Calculated properties

Calculations on Pd2ScZn2 (C2/m, #12) with DFT-HSE06 yield a calculated band gap of 0.0 eV.

Calculations on GaLaSe2 (P21, #4) (external pressure of 2 GPa) with optB88-vdW yield a calculated band gap of 0.7 eV.

With PBEsol+DMFT, we obtain for CoNbP (P-62m, #189) a calculated band gap of 0.0 eV.

Calculations on PTe (I4/mmm, #139) with DFT-HSE06 yield a calculated band gap of 0.0 eV.

With DFT-PBEsol, we obtain for NiIrSi2 (Pmn21, #31) a calculated band gap of 0.0 eV.

With HSEsol, we obtain for ZrNbRe2 (P4/mmm) (+1.12% shear strain between [100] and [001]) a calculated band gap of 0.0 eV.

Calculations on GaY3Se2 (Immm, #71) with DFT-HSE06 yield a calculated band gap of 0.0 eV.

Calculations on Al4N3As (P3m1, #156) (external pressure of 3 GPa) with DFT-HSE06 yield a calculated band gap of 0.0 eV.